Calculated properties

- MnFe2Pd2Ni7 (space group P4mm), +1% biaxial strain in the (001) plane: PBEsol strain normal to the (001) plane -1.207 %
- Cu4SbAs (space group #99), +2.25% biaxial strain in the (001) plane: PBE (remark: doubtful) strain normal to the (001) plane -1.994 %
- Mn3Ni9Ga4 (space group #123), +1.6% biaxial strain in the (001) plane: PBE strain normal to the (001) plane -2.417 %
- chalcopyrite AgGaS2 (space group I-42d), +3% biaxial strain in the (001) plane: PBE strain normal to the (001) plane -4.299 %
- Fe3Co3Zn2C2 (space group #99), +2% biaxial strain in the (001) plane: PBEsol strain normal to the (001) plane -0.947 %
- Ga2AlAs2Sb (space group #119), +1% biaxial strain in the (001) plane: PBE strain normal to the (001) plane -0.925 %
- CoNi2Ge6 (space group I4/mmm), +1% biaxial strain in the (001) plane: PBE strain normal to the (001) plane -1.109 %
- SnGePb6 (space group #111), +1.5% biaxial strain in the (001) plane: r2SCAN strain normal to the (001) plane -1.945 %
- HfZrGe2O8 (space group P422), +2.4% biaxial strain in the (001) plane: PBEsol strain normal to the (001) plane -1.454 %
- KLaTi2O6 (space group #123), +2.4% biaxial strain in the (001) plane: PBEsol strain normal to the (001) plane -1.490 %
- RbGaO2 (space group #227), +1% biaxial strain in the (001) plane: PBEsol (remark: doubtful) strain normal to the (001) plane -1.688 %
- L10 FeNi (space group #123), +1% biaxial strain in the (001) plane: PBEsol strain normal to the (001) plane -0.973 %
- CdSn4S5 (space group #139), +0.75% biaxial strain in the (001) plane: PBEsol strain normal to the (001) plane -0.161 %
- CdHgSe2 (space group #115), -1% biaxial strain in the (001) plane: PBEsol strain normal to the (001) plane 1.476 %
- CdGa2GeN4 (space group #82), -1.5% biaxial strain in the (001) plane: PBEsol strain normal to the (001) plane 1.668 %
- Ag5InSnSb (space group #25), +3% biaxial strain in the (001) plane: PBEsol strain normal to the (001) plane -3.646 %
- MgZnO2 (space group P-4m2), +2.4% biaxial strain in the (001) plane: PBE strain normal to the (001) plane -3.804 %
- L10 TiGa (space group P4/mmm), +1.2% biaxial strain in the (001) plane: PBEsol (remark: doubtful) strain normal to the (001) plane -1.103 %
- Hf4ZrN5 (space group #139), +2% biaxial strain in the (001) plane: r2SCAN strain normal to the (001) plane -0.914 %
- Ba2HgZnO4 (space group #123), +2% biaxial strain in the (001) plane: PBE strain normal to the (001) plane -1.278 %
- Sr2TiSnO6 (space group #87), +0.5% biaxial strain in the (001) plane: PBEsol strain normal to the (001) plane -0.347 %
- Li2SrNb2O7 (space group #139), -3% biaxial strain in the (001) plane: PBEsol strain normal to the (001) plane 4.446 %
- B11 TiAg (space group P4/nmm), -0.75% biaxial strain in the (001) plane: PBE strain normal to the (001) plane 0.844 %
- dicopper antimonide (space group #129), -1.5% biaxial strain in the (001) plane: PBE strain normal to the (001) plane 1.323 %